[Hf(OH)₄(H₂O)₂](aq) + C₅H₉NO₄ ⇌ [Hf(C₅H₇NO₄)(OH)₂(H₂O)₂](aq) + 2 H₂O, ligand, in any protonation state: L-glutamate; PBE0-D3(BJ)/SMD//B3LYP-D4 with no outer waters (remark: not checked against measurements, and ωB97M-V/SMD's mean absolute error on binding constants is 9.3 log units); log_10 K (25 °C) 8.1
ligand-exchange equilibrium [MoO₂(C₂H₂O₄)(C₂O₄)(OH)]⁻ + C₂H₂O₄ ⇌ [MoO₂(C₂HO₄)(C₂H₂O₄)(C₂O₄)]⁻ + H₂O in water, ligand, in any protonation state: oxalate; PBE0-D3(BJ)/SMD//B3LYP-D4 with 12 explicit outer waters (remark: not checked against measurements, and ωB97M-V/SMD's mean absolute error on binding constants is 2.5 log units); log_10 K (25 °C) -3.7
complexation reaction [Te(HO₂)(OH)₃] + H₂O₂ → [Te(HO₂)₂(OH)₂(H₂O)] in water, ligand, in any protonation state: peroxide; DLPNO-CCSD(T)/CBS//B3LYP-D4 plus ωB97M-V/SMD solvation with no outer waters (remark: not checked against measurements, and ωB97M-V/SMD's mean absolute error on binding constants is 9.3 log units); log_10 K (25 °C) -2.6
the aqueous equilibrium [WO3(H3SiO4)]⁻ + H4SiO4 ⇌ [WO2(H3SiO4)2(OH)]⁻, ligand, in any protonation state: silicate; PBE0-D3(BJ)/SMD//B3LYP-D4 with no outer waters (remark: not checked against measurements, and ωB97M-V/SMD's mean absolute error on binding constants is 9.3 log units); log_10 K (25 °C) -0.8
complexation reaction [Mo(OH)₄(H₂O)₂] + H₃PO₄ ⇌ [MoO(HPO₄)(H₂O)₄] + H₂O in aqueous medium, ligand, in any protonation state: phosphate; ωB97M-V/C-PCM//B3LYP-D4 with no outer waters (remark: not checked against measurements, and ωB97M-V/SMD's mean absolute error on binding constants is 9.3 log units); log_10 K (25 °C) 7.3
the aqueous equilibrium [Zr(C2H5NO2)(OH)2(H2O)4]²⁺ + C2H5NO2 ⇌ [Zr(C2H4NO2)(C2H5NO2)(OH)(H2O)3]²⁺ + 2 H2O, ligand, in any protonation state: glycinate; r²SCAN-D4/SMD//B3LYP-D4 with no outer waters (remark: not checked against measurements, and ωB97M-V/SMD's mean absolute error on binding constants is 9.3 log units); log_10 K (25 °C) 3.6
[Ru(OH)₄(H₂O)₂](aq) + C₂H₅NO₂ ⇌ [Ru(C₂H₄NO₂)(OH)₃(H₂O)](aq) + 2 H₂O, ligand, in any protonation state: glycinate; ωB97M-V/SMD//B3LYP-D4 with no outer waters (remark: not checked against measurements, and ωB97M-V/SMD's mean absolute error on binding constants is 9.3 log units); log_10 K (25 °C) 12.0; standard reaction Gibbs energy at 25 °C -68.6 kJ/mol
aqueous [Sb(OH)₆]⁻ + C₆H₆O₂ ⇌ [Sb(C₆H₄O₂)(OH)₄]⁻ + 2 H₂O, ligand, in any protonation state: catecholate; r²SCAN-D4/SMD//B3LYP-D4 with 12 explicit outer waters (remark: not checked against measurements, and ωB97M-V/SMD's mean absolute error on binding constants is 2.5 log units); log_10 K (25 °C) 4.5
the aqueous equilibrium [Hf(OH)2(H2O)6]²⁺ + C10H16N2O8 ⇌ [Hf(C10H14N2O8)(H2O)2]²⁺ + 6 H2O, ligand, in any protonation state: ethylenediaminetetraacetate; ωB97M-V/SMD//B3LYP-D4 with 12 explicit outer waters (remark: not checked against measurements, and ωB97M-V/SMD's mean absolute error on binding constants is 2.5 log units); log_10 K (25 °C) 15.6; standard reaction Gibbs energy at 25 °C -89.2 kJ/mol
aqueous [TaO(OH)₄(H₂O)]⁻ + C₂H₆O₂ ⇌ [Ta(C₂H₄O₂)(OH)₄]⁻ + 2 H₂O, ligand, in any protonation state: ethylene glycol; PBE0-D3(BJ)/SMD//B3LYP-D4 with 12 explicit outer waters (remark: not checked against measurements, and ωB97M-V/SMD's mean absolute error on binding constants is 2.5 log units); log_10 K (25 °C) 5.8
conversion of [Ge(OH)₆]²⁻ and C₆H₆O to [Ge(C₆H₅O)(OH)₅]²⁻ and H₂O in the aqueous phase, ligand, in any protonation state: phenolate; r²SCAN-D4/SMD//B3LYP-D4 with no outer waters (remark: not checked against measurements, and ωB97M-V/SMD's mean absolute error on binding constants is 9.3 log units); log_10 K (25 °C) 0.7
the aqueous equilibrium [WO2(C2H4NO2)(OH)2]⁻ + C2H5NO2 ⇌ [WO3(C2H4NO2)(C2H5NO2)]⁻ + H2O, ligand, in any protonation state: glycinate; ωB97M-V/C-PCM//B3LYP-D4 with no outer waters (remark: not checked against measurements, and ωB97M-V/SMD's mean absolute error on binding constants is 9.3 log units); log_10 K (25 °C) -0.9
complexation reaction [Pt(OH)₄(H₂O)₂] + CH₃N₅ ⇌ [Pt(CH₃N₅)(OH)₄(H₂O)] + H₂O in aqueous medium, ligand, in any protonation state: 5-aminotetrazolate; PBE0-D3(BJ)/SMD//B3LYP-D4 with no outer waters (remark: not checked against measurements, and ωB97M-V/SMD's mean absolute error on binding constants is 9.3 log units); log_10 K (25 °C) 9.2
formation of [MoO₂(C₂HO₄)₂(C₂O₄)]²⁻ from [MoO₂(C₂O₄)₂]²⁻ and C₂H₂O₄ in aqueous solution, ligand, in any protonation state: oxalate; r²SCAN-D4/SMD//B3LYP-D4 with no outer waters (remark: not checked against measurements, and ωB97M-V/SMD's mean absolute error on binding constants is 9.3 log units); log_10 K (25 °C) -4.3
[Sn(C₃H₂O₄)(OH)₂(H₂O)₂](aq) + C₃H₄O₄ ⇌ [Sn(C₃H₂O₄)₂(H₂O)₂](aq) + 2 H₂O, ligand, in any protonation state: malonate; ωB97M-V/SMD//B3LYP-D4 with no outer waters (remark: not checked against measurements, and ωB97M-V/SMD's mean absolute error on binding constants is 9.3 log units); log_10 K (25 °C) 1.0; standard reaction Gibbs energy at 25 °C -5.8 kJ/mol
[Hf(OH)₂(H₂O)₆]^2+ + C₂H₆O₂ <=> [Hf(C₂H₅O₂)(OH)(H₂O)₆]^2+ + H₂O (aqueous), ligand, in any protonation state: ethylene glycol; PBE0-D3(BJ)/SMD//B3LYP-D4 with 12 explicit outer waters (remark: not checked against measurements, and ωB97M-V/SMD's mean absolute error on binding constants is 2.5 log units); log_10 K (25 °C) 1.0